Simulation summary

1. Gd₂OS₂ (space group Pnma): r2SCAN bulk modulus B0 80 GPa
2. D019 WIr3 (space group P63/mmc): r2SCAN+rVV10 bulk modulus B0 393 GPa
3. Zn₄Cr₃Sb(P₂O₇)₄ (space group P1): r2SCAN+U bulk modulus B0 77 GPa
4. W₂O₄(PO₄) (space group P2₁2₁2₁): r2SCAN bulk modulus B0 108 GPa
5. Sr2AgHg (space group Amm2): r2SCAN+rVV10 bulk modulus B0 32 GPa
6. KRuP (space group P4/nmm): r2SCAN+rVV10 bulk modulus B0 22 GPa
7. α-BaCu₂Se₂: r2SCAN+rVV10 bulk modulus B0 67 GPa
8. cesium lithium niobium oxide (Cs₂LiNbO₄) (space group Cmc2₁): r2SCAN bulk modulus B0 32 GPa
9. intermetallic KRh₂Sn (space group P6₃/mmc): r2SCAN bulk modulus B0 55 GPa
10. tungsten germanide (W₅Ge₃) (space group I4/mcm): r2SCAN bulk modulus B0 256 GPa
11. Ga₂SiS (space group I-42d): r2SCAN bulk modulus B0 69 GPa
12. platinum lead silicide (Pt₅PbSi) (space group P4/mmm): r2SCAN bulk modulus B0 200 GPa